{"compound": "Ag4PbP10", "space_group": "R3m, #160", "method": "DFT (r2SCAN)", "Ag 4d PDOS per atom integrated over occupied states": 9.8, "occupied Ag 4d band center relative to the valence band maximum [eV]": -4.53, "Pb 6s PDOS per atom integrated over occupied states": 1.9, "occupied Pb 6s band center relative to the valence band maximum [eV]": -8.14, "Pb 6p PDOS per atom integrated over occupied states": 2.0, "occupied Pb 6p band center relative to the valence band maximum [eV]": -3.10}
{"compound": "Ca5GaAl4Si5", "space_group": "P-6m2, #187", "method": "DFT (r2SCAN)", "Si 3p PDOS per atom integrated over occupied states": 3.5, "Si 3p-band center vs. EF (occupied states) [eV]": -3.18}
{"compound": "Y2Rh", "space_group": "Pnma, #62", "method": "DFT (r2SCAN)", "formation enthalpy [eV per atom]": -0.63}
{"compound": "CsNdMgTe3", "space_group": "Cmcm", "method": "r2SCAN+rVV10 shifted to the HSE06 gap", "remark": "4f levels left out", "theoretical E_onset − Eg [eV]": 0.14, "photon energy at which the direct absorption coefficient reaches 10 μm⁻¹ [eV]": 2.82, "optical absorption coefficient for vertical transitions at a wavelength of 589 nm [per μm]": 0.00, "ideal solar conversion efficiency of a 0.5 micron thick PV cell without phonon-assisted absorption [%]": 13.1}
{"compound": "Nb5Ga2Sb", "space_group": "I4/mcm, #140", "method": "DFT (r2SCAN)", "mean interband ε″ (800–2500 nm)": 40}
{"compound": "Tl2NbBr2Cl4", "space_group": "C2/m, #12", "method": "r2SCAN+rVV10", "mean atomic volume [A^3/atom]": 27.9}
{"compound": "MnNi6Al5", "space_group": "Cmmm", "method": "DFT (r2SCAN)", "formation enthalpy [eV per atom]": -0.61}
{"compound": "HfTi5Rh6", "space_group": "Immm, #71", "method": "DFT (r2SCAN)", "DOS(EF) (with SOC) [per eV per atom]": 0.79, "cohesive energy including spin-orbit coupling [eV per atom]": 5.88}
{"compound": "Hf2TaC2", "space_group": "C2/c, #15", "method": "DFT (r2SCAN)", "formation enthalpy [eV per atom]": -0.82}
{"compound": "KNaThF6", "space_group": "P-3, #147", "method": "r2SCAN+SOC", "spin-orbit-induced spin splitting in the valence band [meV]": 0.00, "valence-band spin-splitting constant [eV Å]": 0.00, "CB spin splitting [meV]": 0.00, "spin-splitting coefficient αCB [eV Å]": 0.00}
{"compound": "Na6(SO4)2IF", "space_group": "Fm-3m, #225", "method": "hybrid DFT (HSE06)", "theoretical min. direct gap [eV]": 6.83, "theoretical E_gap with SO coupling [eV]": 6.73, "theoretical direct band gap with SOC [eV]": 6.83}
{"compound": "Ba2Pd", "space_group": "I41/amd, #141", "method": "DFT (r2SCAN)", "mean atoms-in-molecules (AIM) basin volume for Ba [Å³]": 45.0, "mean atoms-in-molecules (AIM) basin volume for Pd [Å³]": 44.9}
{"compound": "Ca6RhBi2", "space_group": "P-62m, #189", "method": "r2SCAN+rVV10", "Rh 4d PDOS per atom integrated over occupied states": 9.0, "Rh 4d-band center vs. EF (occupied states) [eV]": -1.79, "Bi 6s PDOS per atom integrated over occupied states": 1.9, "Bi 6s-band center vs. EF (occupied states) [eV]": -11.01, "Bi 6p PDOS per atom integrated over occupied states": 4.9, "Bi 6p-band center vs. EF (occupied states) [eV]": -2.48}
{"compound": "Ba3YU2O9", "space_group": "Cm, #8", "method": "r2SCAN+U", "average Bader charge of Ba [e]": 1.58, "average Bader charge of Y [e]": 2.21, "average Bader charge of U [e]": 2.64, "average Bader charge of O [e]": -1.36}
{"compound": "Rb4PbBr6", "space_group": "R-3c", "method": "r2SCAN+rVV10", "density-of-states mass of conduction electrons [mₑ]": 2.7, "Nc at 300 K [cm⁻³]": 1.1e+20, "spacing of the two lowest CBs [eV]": 0.00, "mh* [mₑ]": 3.8, "valence band DOS mass [mₑ]": 4.7, "NV (300 K) [cm⁻³]": 2.5e+20}
{"compound": "KCuMnTe3", "space_group": "P21/m", "method": "r2SCAN+rVV10", "mean atomic volume [A^3/atom]": 28.0}